formula	symmetry	system	method	remark	result	experiment
In2TiO5	Pnma	-	r2SCAN+rVV10	-	enthalpy of formation -2.46 eV/atom	-
Cu₇Ag	P4/mmm	-	DFT (r2SCAN)	-	density 9.39 g/cm3; energy above the lowest-energy combination of other phases 50 meV/atom; cohesive energy (E_coh) 3.72 eV/atom; DOS at EF 0.29 per eV per atom	-
Hg₃TeS₂	Cc	neutral vacant Hg site (VHg), mercury chemical potential at its upper limit	r2SCAN+rVV10	-	E_f 1.22 eV	-
PdAsSe	P2₁3	pH: 0	RPBE	-	U_ads(OH, RPBE) 0.49 V; OH electrosorption valency γ (RPBE) -1	-
VW7(P2O7)8	P-1	-	r2SCAN+U	the magnetic order is undecided	magnetic moment per atom 0.09 μ_B/atom	-
Rb₄Au₆Se₃S₂	P6̄2c	-	r2SCAN+rVV10	-	average volume per atom 29.2 Å³/atom	-
NdMgCu₄	F4̄3m	-	DFT (r2SCAN)	-	density 7.31 g/cm3; energy above the lowest-energy combination of other phases 0 meV/atom; DOS at EF 0.44 per eV per atom	-
Sm(IO₃)₃ (samarium(III) iodate)	P2₁/c	-	DFT (r2SCAN)	-	enthalpy of formation -1.05 eV/atom	Sm(IO3)3 (phase not stated): formation enthalpy -330 kcal/mol (298 K)
Sb₁₆Se₂₁S₃	P1̄	Ge replacing Se (GeSe)	r2SCAN+rVV10, against HSE06's band edges	-	donor ionization energy ΔED from the conduction band edge 0.81 eV; acceptor transition level relative to the valence band maximum 0.98 eV; depth of the defect's deepest level from the nearer band edge 0.67 eV; defect emission peak energy 0.38 eV; classical energy barrier to non-radiative capture at the defect 0.10 eV	-
Zn2AlO2N	Cc	-	TASK	-	calculated electronic band gap 3.00 eV	-
Ta2V2C3	C2/m	interstitial H	DFT (r2SCAN)	-	H binding energy (one added atom) 0.13 eV; effective volume of one added hydrogen atom 1.5 Å3; Δμ_tot of the cell upon incorporation of a single H atom 0.00 μB	-
Ni4Nb2O9	Pbcn	neutral O vacancy, O-rich	DFT (PBEsol)	-	E_f 3.27 eV	-